Computed values

Q: What does RPBE//rev-vdW-DF2 give for 1,3-cyclohexadiene adsorbed on Ir(111) precovered with 2.9 CH2CHCH2 per nm² (1.03 nm² cell, chd: 1,3-cyclohexadiene) (remark: the same calculation in rev-vdW-DF2 missed its lab check on clean surfaces; the layer rearranges into a higher form than its reference, and a lower one may exist)?
A: The adsorption energy (negative if bound) is 0.76 eV and the change in adsorption energy from the clean surface (positive if weaker) is 1.57 eV.

Task: estimate the PBEsol ΔSCF on r2SCAN geometries result for a Hf atom (bonded to 6 O at 2.01 to 2.23 Å and 1 Pt at 3.43 Å; 2.2 Å from the defect's centre; 2.6 Å into the monoclinic HfO2(010) from the electrode's outer plane) at an O vacancy (4.1 Å into the monoclinic HfO2(010) from the electrode's outer plane) in a stack of m-HfO2(010) between Pt(111) electrodes (remark: atoms' shifts narrowly missed their lab check; one small model of the interface; atoms move off their sites; the defect has rebonded away from its first site; the shift's zero is unsure by a few tenths of an eV; the frozen core made Hf's shifts 21% too large in test molecules).
Answer: core-level Hf 4f binding-energy shift (relative to the mean line 3 to 5.5 Å from the metal in the monoclinic HfO2(010) without the defect) -0.20 eV, initial-state part of the Hf 4f shift (relative to the mean line 3 to 5.5 Å from the metal in the monoclinic HfO2(010) without the defect) 0.27 eV and final-state (screening) part of the Hf 4f shift (relative to the mean line 3 to 5.5 Å from the metal in the monoclinic HfO2(010) without the defect) -0.47 eV

Q: What does optB86b-vdW give for a parallel bilayer of H-WTe2 on PtS2 sliding from AbC AbA to AbC BcB stacking (sites lettered from the bottom, anions in capitals, strained to a common lattice) (remark: not checked against measurements)?
A: The lattice constant is 3.535 Å, the change in the electrostatic potential step (vacuum above minus below) is -51.7 mV and the switchable 2D polarization (half the magnitude of the change in the vertical dipole per area) is 0.229 pC/m.

Q: What does r²SCAN give for Zn2SnO4 (P4122) with 6.25% of the Sn atoms replaced by Si (7.7×10²⁰ cm⁻³) (periodic array of neutral dopants, at the undoped r2SCAN lattice, no spin-orbit coupling) (remark: not checked against measurements)?
A: The shift of the valence band edge on doping (aligned at the host's cores) is 0.014 eV, the spectral weight kept by the valence band edge is 98 %, the share of the valence band edge on Si is 0.0 %, the shift of the conduction band edge on doping (aligned at the host's cores) is 0.012 eV, the spectral weight kept by the conduction band edge is 100 % and the share of the conduction band edge on Si is 0.6 %.

Q: What does binary-encounter-Bethe (BEB) theory on G0W0 levels//ωB97X-D3(BJ) give for gaseous SiH2(NEt2)2 (name: bis(diethylamino)silane (BDEAS)) (remark: not checked against measurements)?
A: The electron-impact ionization rate coefficient (Maxwellian electrons, kT = 2 eV) is 8.9e-16 m³/s, the electron-impact ionization rate coefficient (Maxwellian electrons, kT = 3 eV) is 6.7e-15 m³/s, the electron-impact ionization rate coefficient (Maxwellian electrons, kT = 5 eV) is 4.3e-14 m³/s and the electron-impact ionization rate coefficient (Maxwellian electrons, kT = 10 eV) is 2.3e-13 m³/s.

Task: estimate the GGA-PBEsol result for the band of the symmetric Ni-Mo stretch of Mo bonded to Cl, three Ni and two O (mixed with the motion of the slab's own bonds; one mode per cell) at the reacting site after the step MoO2Cl2 → MoO2Cl* + Cl* on bare Ni(111) (0.8 nm² cell) (remark: not checked against measurements; the product may have lower forms).
Answer: infrared intensity (per cell, field normal to the surface) 0.5 km/mol

Q: What does r2SCAN with semicore states give for an O atom (bonded to 1 In and 3 Zn at 1.94 to 2.14 Å) in amorphous In-Ga-Zn oxide (In:Ga:Zn = 5:1:6) (defect-free, quenched sample 6) (remark: such values missed their lab check; a learned potential made the glass; the sign means little, as η is near 1)?
A: The quadrupole coupling C_Q of ¹⁷O is 1.27 MHz.

Q: What does r²SCAN give for a Zn atom (bonded to 4 O; 3.31 Å from the defect) at an O vacancy with one H 3.4 Å away (charge -1; as H on metal; the missing O was bonded to 1 Ga and 3 Zn; the metals nearest to the vacant site are Zn at 1.5 Å, Ga at 1.6 Å, Zn at 2.8 Å, Zn at 3.3 Å and Zn at 3.4 Å) in amorphous In-Ga-Zn oxide (In:Ga:Zn = 1:1:2) (remark: such values missed their lab check; a learned potential made the glass; metals trap two of the electrons, and in HSE06 such forms are almost never as stable as charge +1)?
A: The quadrupole coupling C_Q of ⁶⁷Zn is 22.7 MHz and the field-gradient asymmetry η is 0.66.

Q: What does optB88-vdW on rev-vdW-DF2 geometries give for an ordered monolayer of the phosphonic acid C10H6F17O3P (R-PO(OH)2 → RPO3H* + H*, R = 1H,1H,2H,2H-perfluorodecyl, H* on a surface anion) on clean (100) facet of MgO (3.79 molecules per nm², 2 per cell) (remark: this kind of calculation missed its lab check; such changes were mostly too negative; protons moved, so the layer isn't quite the equation's product; the molecules pull a cation off the surface, and may etch it)?
A: The change in work function on coating (the step in the vacuum level, with no band bending) is 1.61 eV.

Q: What does r2SCAN+rVV10 give for perovskite-type SrHfO3 co-doped on the Hf sublattice with 1 Mg and 1 W per 8 formula units (lowest arrangement found, stress-free, space group P-1) (remark: not checked against measurements)?
A: The effective coordination number of Hf is 6, the largest displacement of Hf from its ideal site is 0.00 Å, the mean bond length of W is 1.925 Å, the shortest bond of W is 1.885 Å, the effective coordination number of W is 5.9 and the largest displacement of W from its ideal site is 0.00 Å.

Q: What does r2SCAN molecular dynamics give for the recoil ejection of F from the surface of initially bare Mo(100), then modified (added F: 1.3 per nm²) (kick along the outward normal to the F atom, which has 2 F-Mo bonds to the surface and is outermost, 0.79 nm² cell at 0 K) (remark: not checked against measurements; the fragment may still share charge with the slab where its flight was stopped)?
A: The outward kinetic energy left to the F once it has escaped (estimated after a recoil of 5.767 eV) is 0.15 eV.

Q: What does ωB97M-V//ωB97X-D3(BJ) give for the gas-phase dissociative ionization e⁻ + PtMe2(PMe3) → PtMe(PMe3)⁺ + CH3 + 2 e⁻ (remark: not checked against measurements)?
A: The thermochemical threshold energy at 0 K is 8.41 eV.